1. Y2Pd9Cu [P4/mmm]: r2SCAN (ρλ)_max (worst transport axis) 16.6 ×10⁻¹⁶ Ω m², transport spin polarization P<sub>t</sub> 4 %
2. LaCoSiN [P4/nmm, tetragonal]: r2SCAN (ρλ)_max (worst transport axis) 19.9 ×10⁻¹⁶ Ω m²
3. Ta-Cr-Ga compound Ta<sub>3</sub>Cr<sub>8</sub>Ga [P3m1, trigonal]: r2SCAN (ρλ)_max (worst transport axis) 23.9 ×10⁻¹⁶ Ω m²
4. Ni-Rh-Cu compound Ni<sub>7</sub>Rh<sub>2</sub>Cu<sub>2</sub> [P-1, triclinic]: r2SCAN (ρλ)_max (worst transport axis) 13.4 ×10⁻¹⁶ Ω m², transport spin polarization P<sub>t</sub> 64 %